DFT results

| Compound | Case | Functional | Remark | Si 2p3/2 binding energy (referenced to the vacuum level of the adsorbate-free surface, calibrated to one measured line) [eV] | Si 2p3/2 binding energy shift relative to the substrate peak [eV] |
|---|---|---|---|---|---|
| H–Si(111) (one Si–H bond per top-layer atom) | surface Si atom (bonded to 3 Si, and to S of the adsorbate; 0.6 Å below the adsorbate-free surface's top heavy atom) beside adsorbed atomic S, adsorbed at a surface density of 0.87 × 10¹⁴ per cm² | HSE06 ΔSCF on r²SCAN+rVV10 geometries | its lab check passed, but had no case like this; at best metastable, as a reacted form is lower; a bond of the surface opens | 104.53 | 0.47 |